Calculated properties

We ran DFT (r2SCAN) on Al2O3 (R-3c) (corundum-type structure, in tension along [10-1-1], other stresses relaxed) and found that its deformation energy ΔE at 1% strain in tension is 1.0 meV atom⁻¹, its deformation energy ΔE at 2.5% strain in tension is 5.9 meV atom⁻¹, its deformation energy ΔE at 5% strain in tension is 21.8 meV atom⁻¹, its deformation energy ΔE at 7.5% strain in tension is 44.4 meV atom⁻¹, its deformation energy ΔE at 8.8% strain in tension is 57.1 meV atom⁻¹ and its deformation energy ΔE at 10% strain in tension is 70.1 meV atom⁻¹.